First-principles data

Calculations on Co2GaO6 in P42/mnm with DFT-r2SCAN yield a formation energy of -1.20 eV per atom.

With r²SCAN+rVV10, we obtain for ScGeCl in P4/nmm a volume of 18.6 Å³ per atom.